Simulation summary

[r2SCAN] YNaSSe in Cmmm: average high-frequency dielectric constant = 5.570, directionally averaged long-wavelength refractive index = 2.360
[SCAN] FePtNi2 in P4/mmm (remark: doubtful: it includes the strain energy of another functional's geometry): formation energy per atom = -0.3 eV atom⁻¹
[LDA] Mo3Ag in Pm-3n (remark: doubtful: it includes the strain energy of another functional's geometry): formation energy per atom = 0.3 eV atom⁻¹
[evGW0@r2SCAN] Al7NP6 in I-4m2: computed E_gap = 2.5 eV